First-principles data

Q: What does r2SCAN (on a learned potential's structures, which DFT didn't relax again where its forces were small, with any size correction from that potential's own relaxations) give for DyCu2Si2 (space group I4/mmm) (ion: H, by: interstitial, directions: 1)?
A: The migration barrier for interstitial H along the easiest path is 0.35 eV.